DFT results

| Compound | Space group | System | measured | Functional | Result |
|---|---|---|---|---|---|
| Ta3Ru12Ga10Ge | Cmmm | - | - | DFT-r2SCAN | formation energy -0.49 eV/atom |
| Ti16Os16Ir16Ga15Ge | Cm | - | - | DFT-r2SCAN | formation energy -0.71 eV/atom |
| Cu4Mg8Al3GeSe16 | Cm | - | - | r2SCANh | computed band gap with spin-orbit coupling 0.56 eV; density 4.00 g/cm³; energy above competing phases 45 meV/atom |
| Ta3Ni4Pt2 | Immm | neutral point defect V_Ni, Ni-rich limit | - | DFT-r2SCAN | formation energy 1.78 eV |
| RaBaWO5 | C2/m | - | - | DFT-r2SCAN | density 6.45 g/cm³; energy above competing phases 128 meV/atom; cohesive energy 5.99 eV/atom |
| TiIrP | F-43m | - | - | DFT-HSE06 | computed least direct gap 2.16 eV; computed band gap with spin-orbit coupling 1.70 eV |
| Sr5Pt6Ga6 | Im-3m | - | - | DFT-r2SCAN | magnetic moment 0.00 μB/atom |
| YPtIn2 | Cmcm | - | - | DFT-r2SCAN | formation energy -0.89 eV/atom |
| PbTiO3 | R-3 | - | - | r2SCAN+U+rVV10 | computed band gap 2.43 eV |
| CsTi6Ru8Os8Al8As2 | P4/mmm | - | - | DFT-r2SCAN | density 10.02 g/cm³; energy above competing phases 45 meV/atom; states at Fermi level 0.55 per eV per atom |
| MgTiPt2 | Fm-3m | - | - | DFT-PBEsol | shear modulus 29 GPa; Young's modulus 83 GPa |
| ThHfO4 | C2/c | (110) surface | - | DFT-r2SCAN | surface energy 1.33 J/m2 |
| Sr23ThHfTe7O48 | P-1 | - | - | r2SCANh | volume 14.9 Å³/atom |
| NaLaTi2O6 | Pmn21 | - | - | DFT-r2SCAN | volume 11.5 Å³/atom |
| AgPH2S | P21/c | - | - | DFT-r2SCAN | formation energy -0.12 eV/atom |
| γ-Ca2SiO4 | Pnma | - | density = 2.97 g/cm³ (γ, 298 K) | DFT-r2SCAN | density 2.98 g/cm³; energy above competing phases -24 meV/atom; cohesive energy 6.20 eV/atom |
| LaAcN2 | Cm | - | - | r2SCAN+rVV10 | density 8.24 g/cm³; energy above competing phases 4 meV/atom; cohesive energy 5.88 eV/atom |
| Fe8TiO14 | R3 | - | - | r2SCAN+U | largest atomic moment 4.00 μB; magnetisation 0.49 T; lead of parallel spins over the best other order -205 meV per magnetic atom |
| Na10TaGaP6 | P21/c | - | - | DFT-r2SCAN | density 2.84 g/cm³; energy above competing phases -5 meV/atom; cohesive energy 2.93 eV/atom |
| V12O13 | P-1 | - | - | DFT-HSE06 | magnetic moment 0.00 μB/atom |
| RbHf2N3 | I4/mmm | - | - | DFT-r2SCAN | density 8.60 g/cm³; cohesive energy 6.18 eV/atom |
| Ti3PbC2 | P63/mmc | - | - | DFT-r2SCAN | shear modulus 104 GPa; Young's modulus 256 GPa |
| Pt2BiSb | Pmmn | - | - | r2SCAN+rVV10 | bulk modulus 133 GPa |
| TiS5 | Cmcm | - | - | r2SCAN+rVV10 | computed band gap 0.00 eV |